Computed values

| Formula | Case | Functional | Remark | Nuclear quadrupole coupling constant C_Q of ¹⁷O [MHz] | η (EFG) |
|---|---|---|---|---|---|
| amorphous-phase InGaZnO$_{4}$ | O atom (of a hydroxyl; neighbours Zn at 2.00 Å (which has 4 O), Zn at 2.15 Å (4 O), In at 2.18 Å (6 O); H at 0.979 Å; 0.98 Å from the defect) at interstitial H (charge +1; as a hydroxyl; nearest metals Zn at 2.5 Å, Zn at 2.5 Å, In at 2.6 Å, Zn at 2.7 Å and Ga at 3.1 Å) | HSE06 on r²SCAN geometries | such values missed their lab check; a learned potential made the glass; includes a lasting rearrangement of the glass; the sign means little, as η is near 1 | -5.49 | 0.90 |